Computed values

Crystal, Method, Remark, "Surface reaction energy ΔE, each adsorbate in its own cell [eV]"
reaction Ru(cyclo[C(CHCH3)CHCHCHCH])(EtCp)* → Ru(EtCp)* + cyclo[C(CHCH3)CHCHCHCH]* on Ru(10-11), RPBE//rev-vdW-DF2, this method puts whole depositions too far uphill, -1.19